Within ωB97M-V//PBE0-D3(BJ), the gas-phase reaction Y(OEt)3 + NH3 → Y(NH2)(OEt)2 + EtOH (remark: not checked against measurements) is found to have a reaction enthalpy at 298 K of 79.0 kJ/mol, a Gibbs energy of reaction at 298 K and 1 bar of 74 kJ/mol, a Gibbs energy of reaction at 500 K and 1 bar of 68 kJ/mol and a Gibbs energy of reaction at 700 K and 1 bar of 61 kJ/mol.
Within a mean-field microkinetic model on RPBE//rev-vdW-DF2 (worse than guessing on published processes), thermal ALD of Ru on Ru(0001) using Ru(TMM)(p-cymene) followed by HCOOH (doses: 10 Pa for 2 s then 100 Pa for 10 s, with 5 s purges, cymene: p-cymene, tmm: trimethylenemethane) (remark: this model missed its lab check; the model has no sink for the precursor's carbon, so any that stays limits growth; no growth of Ru; that may be false, as this functional puts deposition too far uphill) is found to have a net Ru growth per cycle (100 °C) of 0.00 atoms/nm², a net Ru growth per cycle (200 °C) of 0.00 atoms/nm², a net Ru growth per cycle (300 °C) of 0.00 atoms/nm² and a net Ru growth per cycle (400 °C) of 0.00 atoms/nm².
Within rev-vdW-DF2//r2SCAN+rVV10, the removal of one surface atom as InCl3(g) on hydroxyl-terminated cubic bixbyite In₂O₃(111) carrying 3.4 bridging OH groups per nm², after 2.3 OH groups per nm² were each replaced by one Cl (A = 1.78 nm² per surface cell) (remark: not checked against measurements; an upper bound) is found to have a removal energy (at the easiest site found, with any ligands taken from the surface) of 7.54 eV.
The removal of one surface atom as H2O(g) on hydroxylated α-cristobalite SiO₂(101) with 4.9 single silanols per nm², after adsorption of 1.2 HCl per nm² (A = 1.63 nm² per surface cell) was studied in RPBE//r2SCAN+rVV10 (remark: not checked against measurements; an upper bound), where its removal energy (at the easiest site found, with any ligands taken from the surface) equals 0.37 eV.
Within RPBE, P substituting for Al at the coincidence interface of Al-terminated θ-CuAl2(001) with TiN(001) (one solute atom per 0.72 nm², matched at 1:4 surface cells, rotated by 0°, TiN strained by 0.3% and 0.3%) (remark: not checked against measurements; an idealized interface, with no sites tried inside the TiN; the solute relaxes over 1 Å off that site) is found to have a segregation energy from a substitutional site in bulk CuAl2 (negative if bound) (most stable site) of -0.25 eV.
The reaction O-H* + Ru(PhEt)(Et-chd) → O-Ru(PhEt)(Et-chd·H)* (Ru(PhEt)(Et-chd) = (1-ethyl-1,4-cyclohexadiene)(ethylbenzene)ruthenium) on amorphous Ta₂O₅ film surface with an areal OH density of 4.7/nm² (1.27 nm² periodic slab, gas held at 10 Pa) was studied in transition-state theory on optB88-vdW//r2SCAN+rVV10 (remark: r2SCAN+rVV10 missed its lab check on sticking probabilities; a lower path may exist; a structure isn't fully relaxed; one patch of a glass that a learned potential made; the path runs on past a lower product; the product can fall back, so it assumes a further step that takes 1 s; the slab has a lower form; with estimated vibrations), where its log10 of the net rate per site in s⁻¹, ignoring competing reactions (150 °C) equals -6.6, its log10 of the net rate per site in s⁻¹, ignoring competing reactions (250 °C) equals -5.7, its log10 of the net rate per site in s⁻¹, ignoring competing reactions (350 °C) equals -6.9 and its log10 of the net rate per site in s⁻¹, ignoring competing reactions (450 °C) equals -8.1.
Within r2SCAN molecular dynamics, one impact of a neutral 75 eV Ar atom on monolayer of MoS2 (incident along the normal, aimed at a point 0.1 Å from the middle of the widest gap between the top atoms, on a line that passes 1.73 Å from S at the top and 1.87 Å from S at the top, slab at 0 K, depths below the host's highest atom, negative above it) (remark: one trajectory, not a mean) is found to have a gain in potential energy (at 354.3 fs) of 13.68 eV.
the gas-phase reaction Ti(NHMe)(OMe)3 → Ti(OMe)3 + NHMe was studied in a collision-limit estimate on PBE0-D3(BJ) (remark: not checked against measurements), where its log10 of an upper bound on the high-pressure rate constant in s⁻¹ (200 °C) equals -12.6, its log10 of an upper bound on the high-pressure rate constant in s⁻¹ (300 °C) equals -6.8 and its log10 of an upper bound on the high-pressure rate constant in s⁻¹ (400 °C) equals -2.8.
the neon–rubidium neutral-atom pair in isolation (lowest-lying electronic state obtained) was studied in scalar-relativistic r2SCAN, where its energy of the next electron configuration found above the lowest (1 Å apart) equals 0.78 eV and its energy of the next electron configuration found above the lowest (1.1 Å apart) equals 0.92 eV.
trigonal Al₃Ni₂ in P3̄m1 (Al-rich by 0.2 at.%) was studied in RPBE + transition-state theory with r2SCAN vibrations (remark: the same calculation in r2SCAN missed its lab check on diffusion in compounds; leaves out a mechanism that could be faster; a lower path may exist), where its Arrhenius activation energy at 300 °C of the net-transport (not tracer) diffusivity of Al (in the basal plane) equals 2.23 eV, its log10 of the net-transport (not tracer) diffusivity of Al in cm²/s at 100 °C (in the basal plane) equals -35.6, its log10 of the net-transport (not tracer) diffusivity of Al in cm²/s at 300 °C (in the basal plane) equals -25.1 and its log10 of the net-transport (not tracer) diffusivity of Al in cm²/s at 400 °C (in the basal plane) equals -22.1.
the ligand-exchange pathway from PtCl₂(CO)₂ + Si₂H₆ to PtHCl(CO)₂ + SiH₃SiH₂Cl in the gas phase was studied in ωB97X-D3(BJ), where its Pt-H distance (new bond in the first product) equals 1.58 Å, its Pt-H Mayer bond order (new bond in the first product) equals 0.85, its Hirshfeld charge on the Pt in the first product equals 0.22 e, its Si-Cl distance (new bond in the second product) equals 2.06 Å, its Si-Cl Mayer bond order (new bond in the second product) equals 1.11 and its Hirshfeld charge on the Si at the reaction site in the second product equals 0.25 e.
Within LDA, wurtzite GaN with Y on 16.7% of the cation sites (stress-free, one quasi-random Ga40Y8N48 cell) (remark: not checked against measurements) is found to have a longitudinal sound speed along c at open circuit of 7.07 km/s.
the Σ27 (552)[1-10] symmetric tilt grain boundary in CsCl-type NiAl was studied in r2SCAN + Landauer transport (remark: this method missed its lab check on pure metals' clean boundaries), where its specific resistance equals 1.01 fΩ m², its mean electron reflection probability equals 51.6 % and its Landauer conductance per area equals 0.5096 ×10¹⁵ S/m².
Within harmonic transition-state theory on RPBE//rev-vdW-DF2, the reaction Al(CH2CHCH2)* → Al* + CH2CHCH2* on Al/Ir-terminated IrAl(110) is found to have a log10 of the forward rate constant in s⁻¹ (200 °C) of 3.9, a log10 of the forward rate constant in s⁻¹ (300 °C) of 5.4, a log10 of the forward rate constant in s⁻¹ (400 °C) of 6.5 and a log10 of the backward rate constant in s⁻¹ (300 °C, per site at unit coverages) of 4.6.
Alᵢ in tetragonal barium titanate in P4mm (best-case growth conditions for incorporation, μ_Al = -0.64 eV with the elemental standard state as zero) was studied in r2SCAN with HSE06 band edges (remark: the perfect host is probably unstable at 0 K; a lower state may be missing; not checked against measurements), where its formation energy with Fermi level at valence band top (charge +3) equals -6.38 eV and its formation energy with Fermi level in mid gap equals -1.42 eV.
Tricarbonyl(trimethylenemethane)ruthenium adsorbed on a full inhibitor layer of acetylacetone (enol) (bound by Hacac + NH2* → C5H7O2* + NH3; 3.4 per nm²), less one molecule per cell, on amorphous Si₃N₄ film surface with NH₂ and NH site densities of 4.3 and 4.3 nm⁻², respectively (slab cell with a surface area of 1.16 nm²) was studied in ωB97M-V//r2SCAN+rVV10 (remark: not checked against measurements; one patch of a glass that a learned potential made; the slab has a lower form), where its molecular adsorption energy (negative if bound) equals -0.71 eV.